Simulation summary

Within r2SCAN, Sc8C2O (space group C2/m) is found to have an elastic constant C46 of -18.3 GPa.

EuLiO12P4 (space group No. 15) was studied in r2SCAN, where its elastic constant C44 equals 36.1 GPa, its elastic constant C55 equals 33.1 GPa, its elastic constant C66 equals 17.1 GPa, its elastic constant C15 equals 10.4 GPa, its elastic constant C25 equals 5.9 GPa and its elastic constant C35 equals 16.1 GPa.

C13H13AgN2O2S (space group No. 2) was studied in r²SCAN+rVV10, where its elastic constant C44 equals 9.3 GPa, its elastic constant C55 equals 9.8 GPa, its elastic constant C66 equals 7.9 GPa, its elastic constant C14 equals 0.2 GPa, its elastic constant C15 equals -1.4 GPa and its elastic constant C16 equals 0.5 GPa.

Within r2SCAN, CaScSi2 (space group No. 38) is found to have an elastic constant C44 of 49.7 GPa, an elastic constant C55 of 43.3 GPa and an elastic constant C66 of 77.1 GPa.